First-principles data

According to harmonic transition-state theory on r2SCAN+rVV10//rev-vdW-DF2, the surface step C$_2$H$_5$* + O* → C$_2$H$_4$* + OH* on the (111) face of iridium (remark: the same calculation in rev-vdW-DF2 missed its lab check on barriers) has a log10(k$_f$/s⁻¹) at 200 °C, per site at unit coverages of 0.8, a log10(k$_f$/s⁻¹) at 300 °C, per site at unit coverages of 2.8, a log10(k$_f$/s⁻¹) at 400 °C, per site at unit coverages of 4.2 and a log10 of the reverse reaction rate per site in s⁻¹ at unit coverages and 300 °C of 2.4.